DFT results

compound  symmetry  case  theory  result
Hf2S2SeTe  P3m1  -  DFT-LDA  mean atomic volume 23 Å³/atom
ordered NaTa$_{0.5}$Nb$_{0.5}$O$_{3}$  P4/mmm  +2.4% uniaxial strain along [110]  DFT-LDA  theoretical E$_{g}$^dir 2.026 eV